First-principles data

compound, space group, system, functional, remark, result
Rb2Cu2SnTe4, Ibam, -, "the study of doping limits (r²SCAN+rVV10, against HSE06's band edges)", -, "Fermi-level limit for hole doping, measured upward from the top of the valence band 0.05 eV; n-type doping limit below the conduction band minimum 0.36 eV; lower of the n-type and p-type doping limits 0.05 eV"
BaAc5Se8, I-4, -, r²SCAN+rVV10, -, theoretical density 7.61 g/cm³; energy relative to competing phases 5 meV per atom; cohesive energy 5.44 eV per atom; D(EF) 0.58 per eV per atom
TiWSi, P-62m, (30-32)-oriented surface, DFT-r2SCAN, perhaps lowered by a distortion, surface energy γ 2.45 J/m^2
Hg2SeS, P-4m2, -, DFT-r2SCAN, -, theoretical density 7.67 g/cm³; energy relative to competing phases 24 meV per atom; cohesive energy 1.82 eV per atom; D(EF) 0.01 per eV per atom
BaSrCaSeO6, F-43m, -, "r²SCAN+U, scaled to measurement", -, Mn²⁺ luminescence energy from r2SCAN+U 2.35 eV
Bi2OS2, C2/m, -, r²SCAN+D4, -, theoretical density 7.04 g/cm³; energy relative to competing phases 51 meV per atom
HfZr, P-6m2, -, DFT-r2SCAN, −3.08 eV on another face, r²SCAN ΔE_ads(F) -2.595 eV
SnSe3, Cmcm, (100)-oriented surface, r²SCAN+rVV10, perhaps lowered by a distortion, surface energy γ 0.20 J/m^2
Bi2S3, Pnma, "(010)-oriented surface, atoms: as cut", "HSE06, as a correction to r²SCAN+rVV10", -, HSE06 depth of the valence band maximum below the vacuum level 5.71 eV; electron affinity (EA) from the HSE06 hybrid functional 3.84 eV
ZrNbC, Pnma, -, DFT-r2SCAN, -, atomic volume 15.6 Å3/atom
SrRh4Ge6, I-42m, -, DFT-r2SCAN, -, modulus of elasticity in shear 60 GPa; modulus of elasticity in tension 156 GPa
URh2Sn, Pnma, -, DFT-r2SCAN, -, highest magnetic moment on any atom 1.83 Bohr magnetons; magnetization 0.00 T; spin polarization ratio at the Fermi energy (absolute value) 0.00 %; energy of the lowest non-ferromagnetic order relative to the ferromagnetic state -4 meV per magnetic atom
V3GeC, Cmcm, (130)-oriented surface, r²SCAN+rVV10, -, WF 4.60 eV
Ba2Ni, C2/m, -, DFT-r2SCAN, -, mean energy for a set of vacant lattice sites 1.07 eV
La2Ga6Al, P-3m1, interstitial P, DFT-r2SCAN, -, effective volume of one added phosphorus atom 29.0 Å³; M_tot(host cell + one P atom) − M_tot(host cell) 0.00 Bohr magnetons
ZnTa2O6, Pbcn, -, DFT-HSE06, -, ΔHf -2.65 eV per atom
Er2TeS2, Immm, -, r²SCAN+rVV10, 4f moments left out, magnetic moment 0.00 μB per atom
Li4PdSn, Cmcm, -, DFT-r2SCAN, -, theoretical density 4.41 g/cm³; energy relative to competing phases 3 meV per atom; cohesive energy 2.72 eV per atom; D(EF) 0.25 per eV per atom
YHf4N6, C2/m, -, DFT-r2SCAN, -, atomic volume 13.0 Å3/atom
Ag2ZnSnTe4, I-4, (100) surface, the study of adsorption in HSE06 (starting from r²SCAN+rVV10's structures), -, HSE06 adsorption energy of CO -0.38 eV
ScZrMnNi3, R3m, (10-17) surface, DFT-r2SCAN, -, surface energy γ 2.10 J/m^2
Ag2CuPS4, I-4, -, DFT-HSE06, -, ΔHf -0.32 eV per atom
BaCu2SnS4, P3121, "neutral Cu vacancy, Cu-rich", DFT-r2SCAN, -, energy of formation 0.55 eV
Ti3Pt7, C2/m, Be at an interstitial site (Be_i), DFT-r2SCAN, -, binding energy for single-Be insertion -1.26 eV; effective volume of one added beryllium atom 11.7 Å³; M_tot(host cell + one Be atom) − M_tot(host cell) 4.31 Bohr magnetons
TaW4, I4/m, (231)-oriented surface, DFT-r2SCAN, -, WF 4.24 eV
SrAgTeF, P4/nmm, -, r²SCAN+rVV10, -, theoretical band gap 1.88 eV
orthorhombic perovskite NaSbO3, -, -, DFT-r2SCAN, -, STH level depth 1.45 eV; EST (hole) 0.49 eV; depth of the self-trapped hole level on O 1.45 eV
YHg8Cd7O16, C2/m, -, DFT-HSE06, -, theoretical band gap 0.00 eV
SnHPO4, P21/c, (011)-oriented surface, r²SCAN+rVV10, -, surface energy γ 0.33 J/m^2
Ga5As3Te3, Pmm2, -, "the study of doping limits (r²SCAN+rVV10, against HSE06's band edges)", -, "n-type doping limit below the conduction band minimum 0.154 eV; Fermi-level limit for hole doping, measured upward from the top of the valence band -0.79 eV"
RbSnO(AsO4), Pna21, -, "the study of doping limits (r²SCAN, against HSE06's band edges)", -, n-type doping limit below the conduction band minimum -0.16 eV
Sc4Sb3Se, Cmmm, -, DFT-PBEsol, 100% if the elements aren't told apart, proportion of the equilibrium particle surface occupied by the dominant facet type 68 %